Calculated properties

| Formula | Space group | Functional | Nb spin moment [Bohr magnetons] | Fe spin moment [Bohr magnetons] |
|---|---|---|---|---|
| C14 Laves phase NbFe2 | P63/mmc | r2SCAN+rVV10 | 0.28 | 2.58 |